Calculated properties

mixed H/F-terminated Si(100)-(2×1), made from the one-H-per-dimer-atom surface by replacing 6.8 H per nm² with F, removal of one surface atom as SiF4(g), 1.18 nm² cell by rev-vdW-DF2//r2SCAN+rVV10 (remark: not checked against measurements; an upper bound) -> ΔE_removal at the most favorable site found, with any ligands drawn from the surface 3.76 eV